We ran r2SCAN on the (010) facet of Sb$_5$Sc$_6$Se (space group C2/m) (terminated by Sc$_2$Sb$_2$ over Sc$_2$SbSe) and found that its tensile surface stress averaged over directions is 1.4 N/m. When the (11$\bar{2}$2) facet of CdI2-type Cl$_2$Ti (space group P$\bar{3}$m1) (terminated by half a layer of Cl over Ti, 2 Cl and Ti) is calculated with r2SCAN+U+rVV10, the tensile surface stress averaged over directions is 0.0 N/m. We ran r2SCAN on the (0001) facet of Ba$_6$Nb$_4$O$_{18}$Sn (space group R$\bar{3}$m) (terminated by Ba over 3 O) and found that its tensile surface stress averaged over directions is 0.0 N/m. When the (10-2) surface of BiAsTe3 (space group P21/m) (ending in Te over BiTe, As and Te) is calculated with r2SCAN+rVV10, the tensile surface stress averaged over directions is 0.3 N/m. We ran r2SCAN on the (100) facet of MgNbRu$_2$ (space group P4/mmm) (terminated by half a layer of Ru over MgNb) and found that its tensile surface stress averaged over directions is 0.6 N/m. When the (10$\bar{1}$0) facet of O$_9$RhSr$_3$Ti$_2$ (space group P$\bar{3}$m1) (terminated by half a layer of O over SrTiO, 2 O and SrRhO) is calculated with r2SCAN, the tensile surface stress averaged over directions is 0.5 N/m. When the (20$\bar{1}$) facet of GeSe$_4$Yb$_2$ (space group P2$_1$/m) (terminated by Yb over 4 Se) is calculated with r2SCAN+rVV10, the tensile surface stress averaged over directions is -0.1 N/m. When the (211) facet of Mo (terminated by Mo over Mo) is calculated with r2SCAN, the tensile surface stress averaged over directions is 2.5 N/m. When the (0001) facet of In$_2$NTi$_6$ (space group P$\bar{3}$m1) (terminated by 2 Ti over TiIn) is calculated with r2SCAN, the tensile surface stress averaged over directions is 1.4 N/m. When the (001) facet of orthorhombic O$_3$PbSr (terminated by 2 O over O) is calculated with r2SCAN, the tensile surface stress averaged over directions is 1.7 N/m. We ran r2SCAN on the (010) surface of WP2 (space group Cmc21) (ending in P over W) and found that its tensile surface stress averaged over directions is 1.9 N/m. We ran r2SCAN on the (100) facet of AlPrPt (space group Pnma) (terminated by Pr over Al) and found that its tensile surface stress averaged over directions is 1.7 N/m.